First-principles data

compound & system & functional & remark & result \\
\hline
transition state for the gas-phase ligand-exchange reaction RuOF$_{4}$ + Al(CH$_{3}$)$_{2}$Cl → RuOClF$_{3}$ + Al(CH$_{3}$)$_{2}$F & singlet path, step 1 of 2 & ωB97X-D3(BJ) & - & imaginary frequency ν‡ (absolute value) 38 cm⁻¹; Hirshfeld fragment charge (first reactant) 0.27 e \\
GeO$_{2}$(110) (rutile, initially clean) following 1:2 O-to-F exchange of 1.9 O/nm² & reaction O(surface) + F2(g) → 2 F(surface) + 1/2 O2(g), 1.07 nm² cell & r2SCAN+rVV10 & not checked against measurements; sensitive to the slab's thickness & integral reaction energy at this coverage, averaged from zero coverage -4.83 eV \\
wurtzite-phase ZnO(0001) film with top and bottom MoSi$_{2}$(110) electrodes shorted together & 8 cation planes thick, tetragonal MoSi2 strained to fit the film, abrupt single-domain model, planes counted from the interface that the polarization points away from & r2SCAN+rVV10 & not checked against measurements; the electrode is strained by up to 5.6% & DOS at the Fermi level in cation layer 1 0.027 per eV per cation; DOS at the Fermi level in cation layer 2 0.012 per eV per cation; DOS at the Fermi level in cation layer 3 0.0064 per eV per cation; DOS at the Fermi level in cation layer 4 0.0031 per eV per cation; DOS at the Fermi level in cation layer 5 0.0016 per eV per cation; DOS at the Fermi level in cation layer 6 0.0019 per eV per cation \\
gaseous Ta(NtBu)(NEt2) & name: (tert-butylimido)(diethylamido)tantalum & binary-encounter-Bethe (BEB) theory on Hartree-Fock orbitals with an ωB97M-V threshold & not checked against measurements & total electron-impact ionization cross section at 8 eV 1.12 Å²; total electron-impact ionization cross section at 10 eV 2.16 Å²; total electron-impact ionization cross section at 12 eV 3.61 Å²; total electron-impact ionization cross section at 15 eV 6.33 Å² \\
hydroxyl-covered monoclinic HfO$_{2}$(001) with a bridging OH density of 7.6 × 10¹⁴ cm⁻² & N atom (in C11H24HfN3; bonded to H, 2 C and Hf; donating an H bond to O) of reacted HfCp(NMe2)3 (turned into C11H24HfN3 (with H from the slab, on Hf and O)), coverage 0.95 per nm² & r2SCAN ΔSCF on r2SCAN+rVV10 geometries & its lab check passed, but had no case like this; other products may be lower & N 1s core ionization energy (relative to the vacuum level of the surface with no adsorbate, calibrated using one experimental peak) 404.94 eV \\
amorphous In-Zn oxide (In:Zn = 1:2) & O atom (bonded to 1 In and 3 Zn; 2.90 Å from the defect) at an O vacancy with one H 2.5 Å away (charge -1; as H on metal; the missing O was bonded to 1 In and 3 Zn; the metals nearest to the vacant site are In at 1.6 Å, Zn at 1.8 Å, Zn at 1.8 Å, Zn at 2.1 Å and In at 3.4 Å) & LAK on r2SCAN geometries & such values missed their lab check; a learned potential made the glass; it may ionize in a larger cell; metals trap two of the electrons, and in HSE06 such forms are almost never as stable as charge +1 & C_Q(¹⁷O) 2.82 MHz \\
interstitial N at the coincidence interface of Si-terminated CoSi2(111) with β-Si3N4(0001) & one solute atom per 0.49 nm², matched at 4:1 surface cells, rotated by 0°, Si3N4 strained by -1.2% and -1.2% & RPBE & not checked against measurements; an idealized interface, with no sites tried inside the Si3N4; depends on the coverage, as the cell is narrow & segregation energy from its most stable form, which pushes one Co off its site into an interstice, in bulk CoSi2 (negative if bound) (most stable site) -1.68 eV \\
surface reaction H$_{2}$O(ads) + I(ads) → HI(ads) + OH(ads) on Mo(321) bearing 6.3 preadsorbed I per nm² & 1.11 nm² cell & r2SCAN+rVV10//rev-vdW-DF2 & not checked against measurements; an adsorbed state may be short-lived & reaction energy E$_{rxn}$, non-interacting separate adsorbates 0.71 eV \\